Task: estimate the r²SCAN result for O_i defect in amorphous In-Ga-Zn oxide, cation ratio In:Ga:Zn = 3:1:2 (charge 0, as a peroxide ion, with O bonded to In at 2.12 Å, In at 2.20 Å, and O bonded to Zn at 2.03 Å, In at 2.19 Å, In at 2.27 Å) (remark: a learned potential made the glass).
Answer: O-O bond length 1.502 Å, highest harmonic wavenumber of the defect's atoms, with the host held 863 cm-1 and mean Bader charge of that O -0.70 e